DFT results

[optB86b-vdW] CsP2RbZn2 (space group P-3m1): lowest optical phonon at the zone centre (negative if imaginary) = 48.62 cm⁻¹
[GGA-PBEsol] Ca2P2Sr (space group P-3m1): lowest optical phonon at the zone centre (negative if imaginary) = 109.1 cm⁻¹, mean electronic relative permittivity = 6.937, long-wavelength refractive index (mean over directions) = 2.634
[r²SCAN] Y2ZrC3 (space group I4/mmm): lowest optical phonon at the zone centre (negative if imaginary) = 141.1 cm⁻¹
[GGA-PBEsol] HfMoN2 (space group Pmma): lowest optical phonon at the zone centre (negative if imaginary) = 129.3 cm⁻¹, electron-phonon coupling constant λ = 0.291, electrons' mean free path at 300 K = 8.123 nm
[r²SCAN] MgPb3SnS5 (space group R3m), -3.6% uniaxial strain along [0001], other dimensions held: lowest optical phonon at the zone centre (negative if imaginary) = 36.52 cm⁻¹
[MACE-MPA-0 (machine-learned potential)] Al2Pd (space group P-62m): lowest optical phonon at the zone centre (negative if imaginary) = 59.86 cm⁻¹
[HSEsol] Al2Co3In (space group P4/mmm): lowest optical phonon at the zone centre (negative if imaginary) = 125.1 cm⁻¹
[r²SCAN] cubic hafnium(IV) nitride, +3% [110] uniaxial strain, lateral dimensions fixed: lowest optical phonon at the zone centre (negative if imaginary) = 81.84 cm⁻¹